Calculated properties

Q: What does r²SCAN+U, at the ground state's structure give for Ca1 F6 Sr2 (space group Immm)?
A: The estimated depth of the Eu²⁺ 5d level below the conduction band minimum is 0.40 eV.

Q: What does r²SCAN+U, at the ground state's structure give for B3 Ca4 La1 O10 (space group Cm)?
A: The estimated depth of the Eu²⁺ 5d level below the conduction band minimum is 0.70 eV.